We ran r2SCAN meta-GGA on CuBS2 [P-4m2, No. 115] and found that its formation energy from the elements is -0.4 eV atom⁻¹.
When Ti6Sn2O [P-3m1, No. 164] is calculated with r2SCAN meta-GGA, the formation energy from the elements is -0.9 eV atom⁻¹.
We ran r2SCAN meta-GGA on BaReIrB2 [I-4m2, No. 119] and found that its formation energy from the elements is -0.3 eV atom⁻¹.
We ran r²SCAN+U on Ca2CuOsO6 [P-1, No. 2] and found that its formation energy from the elements is -2.1 eV atom⁻¹.
When GeBrCl [P3m1, No. 156] is calculated with r2SCAN meta-GGA, the formation energy from the elements is -0.7 eV atom⁻¹.
We ran r²SCAN+U on HfW2O8 [C2/c] and found that its formation energy from the elements is -2.6 eV atom⁻¹.
We ran rev-vdW-DF2 on BaMgCdSb2 [Pnma, No. 62] and found that its formation energy from the elements is -0.7 eV atom⁻¹.
When SrNiC2 [P41] is calculated with r2SCAN meta-GGA, the formation energy from the elements is -0.2 eV atom⁻¹.
We ran r2SCAN meta-GGA on Ir3Sn2Ge [P-62m, No. 189] and found that its formation energy from the elements is -0.3 eV atom⁻¹.
When Ca2CuN2 [I4/mmm] is calculated with r2SCAN meta-GGA, the formation energy from the elements is -0.7 eV atom⁻¹.
When AuOCl [R-3] is calculated with HSE06+D3, the formation energy from the elements is -0.1 eV atom⁻¹.
We ran r2SCAN meta-GGA on Zr3TaO3NS4 [P21, No. 4] and found that its formation energy from the elements is -2.4 eV atom⁻¹.